Simulation summary

Crystal & Symmetry & System & Method & Remark & Result \\
\hline
trigonal Pb3Mn3P2TeO14 & P321 & Si incorporated on the P sublattice, sublattice concentration 1/4 & r²SCAN & not the ground state & total spin moment per cell 29 μB; maximum atom-resolved spin moment 4.234 μB \\
LaPdGa2Ge & C2 & - & vdW-DF-C09 & - & calculated band gap 0.00 eV \\
tetragonal Nb2Mo3 & P4/mmm & - & PET-OMAD-S (machine-learned potential) & - & G_VRH 67.28 GPa; VRH-averaged elastic modulus E 182.6 GPa; elastic constant C11 349.2 GPa; elastic constant C12 145.8 GPa; elastic constant C13 144.6 GPa; elastic constant C33 347.6 GPa \\
tetragonal TaFePt2 & I4/mmm & - & MACE-MPA-0 (machine-learned potential) & - & mean atomic volume 15.0 Å3/atom \\
(010) orthorhombic KTlCdSnTe4 surface & I222 & film thickness 8.4 Å & HSE06 & - & mean nearest-neighbour (NN) spacing 2.954 Å; slab thickness between the outermost nuclei 7.456 Å; minimum distance between any two atoms 2.741 Å \\
trigonal Ba5Ta2Nb2O15 & P3m1 & - & PBEsol & - & mean atomic volume 14.1 Å3/atom \\
monoclinic VPtS2Se2 & C2/m & two-dimensional structure, 1L & PBEsol+DMFT & - & long-time d-shell moment in the paramagnet (maximum over sites) 0.742 μB; largest instantaneous d-shell magnetic moment 1.920 μB; m*/m_band 1.775 \\
Ba2OHI & C2/m & (100) surface, 18.2 Å film & HSE06 & - & specific surface energy 0.30 J/m2 \\
RhPtCu4 & P4/mmm & - & r²SCAN & - & lattice parameter a 2.735 Å; unit-cell edge length c 10.10 Å; crystal density 12.13 g cm⁻³; mean nearest-neighbour (NN) spacing 2.524 Å; minimum distance between any two atoms 2.483 Å \\
(110) tetragonal Zr5Se4 surface & I4/m & film thickness 7.3 Å & r²SCAN & doubtful & DOS within ~0.2 eV of EF 0.411 states/eV per atom \\
monoclinic Lu5Ir2 & C2/c & - & r2SCAN+SOC & - & E_f -0.76 eV per atom \\
Ga8Se3S5 & P1 & neutral S vacancy (site 2 of 5), 32-atom cell, from the pure elements & HSE06+D3(BJ) & doubtful: it includes the strain energy of another functional's geometry & formation enthalpy 3.80 eV \\
(110) tetragonal TaAl surface & I4_1/amd & film thickness 11.1 Å & optB88-vdW & - & DOS within ~0.2 eV of EF 0.748 states/eV per atom \\
orthorhombic Sr3InAlSi2 & Imm2 & - & LDA & - & DOS within ~0.2 eV of EF 0.301 states/eV per atom \\
monoclinic ordered Cd0.25Hg0.25Zn0.5Se & Pm & - & r²SCAN & - & bulk modulus B0 57 GPa \\
Al9NiPt5 & R3 & - & HSE06 & - & calculated band gap 0.00 eV \\
Cu3Sn2Bi & P63/mmc & Ge substituting for Sn, 1 in 12 & r²SCAN & - & DOS within ~0.4 eV of EF 0.384 states/eV per atom \\
trigonal SrLa3Al8 & P3m1 & Si incorporated on the Al sublattice (site 1 of 4), sublattice concentration 1/24 & PET-OMAD-S (machine-learned potential) & - & energy of substitution -0.14 eV \\
triclinic Sc3Te2S2 & P-1 & Se incorporated on the S sublattice, sublattice concentration 1/10 & HSE06 & - & DOS within ~0.4 eV of EF 0.259 states/eV per atom \\
Na3LiC2O6 & P-6m2 & - & PBEsol & doubtful & orientationally averaged effective hole mass (harmonic average) 2.090 mₑ \\
LiH2N & C2/c & sheet, 2 layers & LDA & - & calculated direct gap Eg,dir 2.594 eV \\
trigonal ordered K0.5Na0.5CuTe & P-3m1 & Sb incorporated on the Te sublattice, sublattice concentration 1/8 & PBEsol+D3(BJ) & doubtful & total spin moment per cell 0.252 μB; maximum atom-resolved spin moment 0.025 μB \\
monoclinic SbSe2 & C2/m & two-dimensional structure, thickness of 4 layers & HSE06+D3 & - & calculated direct gap Eg,dir 1.608 eV \\
rhombohedral Ca3LaNi8 & R3m & neutral Ca vacancy defect (next to 4 Ca and 12 Ni), pure-element reservoirs, 36-atom supercell & HSE06 & doubtful: it includes the strain energy of another functional's geometry & formation enthalpy 0.25 eV \\
(001) orthorhombic Al2GeO5 surface & Cmcm & film thickness 14.2 Å & HSE06 & - & calculated band gap 5.40 eV \\
Ag2CuIn4 & C2/m & (001) surface, 10.8 Å film & r2SCAN+rVV10+SOC & doubtful: it includes the strain energy of another functional's geometry & specific surface energy 0.87 J/m2 \\
(100) monoclinic ordered YSc1.5Ga0.5N3 surface & C2/m & film thickness 20.6 Å & r²SCAN & - & specific surface energy 0.94 J/m2 \\
V3CrMoAl & I4/mmm & - & SevenNet-l3i5 (machine-learned potential) & - & E_f -0.14 eV per atom \\
(100) tetragonal CaNi2Ga2 surface & P4/nmm & film thickness 8.2 Å & WC & - & specific surface energy 1.41 J/m2 \\
MgV2P2O10 & C2/m & - & r2SCAN0 & - & calculated HOMO-LUMO gap 4.835 eV; maximum atom-resolved spin moment 1.065 μB \\
orthorhombic Rb2TiF5 & Immm & - & PBEsol+DMFT & - & long-time d-shell moment in the paramagnet (maximum over sites) 0.975 μB; largest instantaneous d-shell magnetic moment 1.209 μB \\
La4Ir8Si3Ge5 & C2 & - & PET-MAD-S 1.6 (machine-learned potential) & - & G_VRH 52.50 GPa; VRH-averaged elastic modulus E 139.3 GPa; highest Gamma-point phonon wavenumber of the calculated cell 334.0 cm⁻¹; energy relative to the composition-weighted average of LaIr2Ge2 and LaIr2Si2 in their P4/nmm forms -6.421 meV/atom; Poisson's ratio (Voigt–Reuss–Hill average) 0.327; longitudinal sound speed in the polycrystalline material 4.199 km/s \\